Calculated properties

## zinc-blende BN, Be-vacancy pair ($\mathrm{Be_{B}}$–$\mathrm{V_{B}}$)
PBE0 results
remark: Be_B–v_B(-3) may not be converged; Be_B–v_B(-4) may not be converged; Be_B–v_B can rearrange into a lower defect
transition level above valence band (-3/-4): 5.12 eV